Computed values

wurtzite GaN, Cu(Ga) defect, global-minimum configuration found for each charge state
functional: HSE
remark: not checked against measurements
lowest of the three principal elastic dipole components, charge -1, Fermi level pinned to the VBM (positive = lattice dilation): 1.2 eV
elastic dipole tensor, middle principal component, q = -1, E_F at VBM, positive if the defect expands the lattice: 2.3 eV
P_1 in the -1 charge state for E_F = E_v (elastic dipole principal values ordered P_1 ≥ P_2 ≥ P_3, positive for dilatation of the crystal): 2.3 eV

cuprite (Cu₂O), N(O)–Hᵢ, global-minimum configuration found for each charge state
functional: r²SCAN
remark: not checked against measurements
P_min (q = 0), lowest principal value of the elastic dipole tensor P_ij (P > 0 for expansion): -0.8 eV
middle principal value of the elastic dipole tensor P_ij at q = 0 (positive = expands the crystal): 0.0 eV
elastic dipole tensor, max. principal value (q = 0, > 0 for expansion): 1.3 eV